Computed values

Crystal	Space group	Method	Remark	Formation energy [eV per atom]
MgPbPAs	I2_12_12_1, orthorhombic	LDA	-	-0.1
ScZrNi2	Fm-3m, cubic	TM	doubtful: it includes the strain energy of another functional's geometry	-0.4